Simulation summary

[DFT-r2SCAN] La2WO6 (I41/acd, No. 142): K_0 = 105 GPa